{"formula": "AlIn3P2Sb2", "sg": "Cm", "xc": "DFT-PBE", "aggregate compressional wave velocity VP [km/s]": 4.189, "transverse wave speed cT in a polycrystalline solid [km/s]": 2.361, "Debye temperature from elastic constants [K]": 253.0}